MgO (Fm-3m), (111) biaxial strain, ε∥ = +1.6%, ε⊥ = 0 / GW (G0W0 from PBE) / computed smallest direct gap: 6.438 eV; vs experiment: unstrained MgO (Fm-3m): band gap 7.77 eV
Cd3HgS2Se2 (Pm) / PBEsol+D3(BJ) (remark: doubtful: the gap is so narrow that the bands may be crossed or inverted) / computed smallest direct gap: 0.108 eV